First-principles data

1. unpassivated MgO(100) surface, ligand transfer O* + CF4 → O-CF3* + F*, which hands F to a top Mg atom (originally bonded to 5 O), A = 1.41 nm² per surface cell: r²SCAN+rVV10 Bader charge of the reacting Mg atom at the transition state 1.75 e, Bader charge of the reacting O atom at the transition state -1.41 e, Bader charge of the reacting C atom at the transition state 2.11 e, Bader charge of the reacting F atom at the transition state -0.61 e